DFT results

DFT (r2SCAN) gives a (010) slab of W₅Ag (about 14 Å thick ({100} on the underlying cubic axes), with Re for the outermost W) a density of states within about 0.2 eV of the Fermi level of 0.810 states/eV per atom.
MACE-MPA-0 (machine-learned potential) gives Pt3Pd2Cu (P-3m1) a volume of 15.0 Å³ per atom.
DFT (LDA) predicts that a neutral vacancy on the sulfur sublattice (site 2 of 3) in trigonal TaPt₂S₃Se₃ (P3m1) (36-atom cell) has a density of states within about 0.4 eV of the Fermi level of 0.352 states/eV per atom.
hybrid DFT (HSE06) predicts that a gallium atom occupying a silicon lattice site (site 2 of 2) in rhombohedral Ti₂Si₂MoC₅ (R3m) (1 in 8) (remark: doubtful: it includes the strain energy of another functional's geometry) has a substitution energy of 1.20 eV.
SOGGA predicts that a (100)-oriented tetragonal Na₂TlPS₄ surface (I4̄2m) (10.6 Å film) has a calculated smallest direct gap of 2.453 eV.
SevenNet-0 (machine-learned potential) gives triclinic AgCuGa₂Te₃Se (P1) a bulk modulus of 44 GPa.
DFT (r2SCAN) gives a (010)-oriented orthorhombic Mg₂ScSn₃ surface (Cmmm) (14.3 Å film) a work function of 3.79 eV.
hybrid DFT (HSE06) gives Zr2CoGe2 (C2/m) (remark: doubtful: it includes the strain energy of another functional's geometry) an energy of formation of -0.71 eV per atom.
PET-MAD-S 1.6 (machine-learned potential) predicts that orthorhombic Mg₃Y₃Hg₃TlIn₂ (Imm2) has a volume of 23.6 Å³ per atom.
DFT (r2SCAN) gives a (001)-oriented wolframite-type FeVO₄ surface (7.1 Å film) (remark: not the ground state; doubtful: it includes the strain energy of another functional's geometry) a surface energy of 1.21 J/m².
HISS gives a (112̄0)-oriented rhombohedral Ag₂CuAl₂ surface (R3m) (8.6 Å film) (remark: doubtful: it includes the strain energy of another functional's geometry) a surface energy of 1.02 J/m².
DFT-PBEsol predicts that a (110)-oriented tetragonal V₂MoCr surface (P4/mmm) (8.4 Å film) has a surface energy of 3.01 J/m².
SG4 gives orthorhombic SrAg₂AlSe₄ (I222) a density of states within about 0.2 eV of the Fermi level of 0.334 states/eV per atom.
BEEF-vdW gives a neutral H interstitial in Ca6RuO8 (I4/mmm) (30-atom cell, from the pure elements) (remark: doubtful: it includes the strain energy of another functional's geometry) a defect formation energy of 0.39 eV.
PET-OMAD-S (machine-learned potential) predicts that hexagonal VPdS₂ (P6̄m2) has a shear modulus (Hill average) of 47.12 GPa, a Young's modulus (Hill average) of 125.0 GPa, an elastic constant C11 of 151.3 GPa, an elastic constant C12 of 65.51 GPa, an elastic constant C13 of 80.21 GPa and an elastic constant C33 of 456.0 GPa.
mBEEF gives a lithium atom occupying a magnesium lattice site in tetragonal MgAs₂ (I4₁22) (1 in 16) (remark: doubtful: it includes the strain energy of another functional's geometry) a substitution energy of 1.05 eV.